Calculations on a neutral Rh vacancy (4-fold site) in Sc2VRh5B2 in P4/mbm (40-atom cell, from the pure elements) with PET-OMat-S (machine-learned potential) yield an energy of formation of 2.49 eV.

Calculations on a neutral Ga-on-C antisite (site 2 of 2) in Ti5Ga2C3 in R-3m (40-atom cell, from the pure elements) with DFT (PBEsol) yield an energy of formation of 4.96 eV.

Calculations on a neutral B-on-Be antisite (site 1 of 2) in Be2H4BNO3F2 in R3 (52-atom cell, from the pure elements) with r²SCAN+rVV10 yield an energy of formation of 5.40 eV.

With hybrid DFT (HSE06), we obtain for a neutral P vacancy (site 1 of 8) in Ga7AlP8 in R3m (48-atom cell, from the pure elements) (remark: doubtful: it includes the strain energy of another functional's geometry) an energy of formation of 4.00 eV.

Calculations on a neutral nitrogen-site vacancy (VN) (next to 2 Hf, 1 Ti and 3 Zr) in HfZr4TiN6 in #6 (24-atom supercell, elemental reference states) with DFT (PBEsol) yield an energy of formation of 3.33 eV.

Calculations on a neutral aluminum-site vacancy (VAl) (next to 4 Co and 4 Ir) in IrCo4Al5 in #65 (40-atom supercell, elemental reference states) with DFT (PBEsol) yield an energy of formation of 2.71 eV.

Calculations on a neutral P vacancy (site 1 of 2) in Ga6N3P2As in Pm (24-atom cell, from the pure elements) with r²SCAN+D4 yield an energy of formation of 2.76 eV.

Calculations on a neutral iridium-site vacancy (VIr) (site 3 of 3) in MoIr5Al4 in #123 (40-atom supercell, elemental reference states) with OFR2 (remark: doubtful: it includes the strain energy of another functional's geometry) yield an energy of formation of 1.46 eV.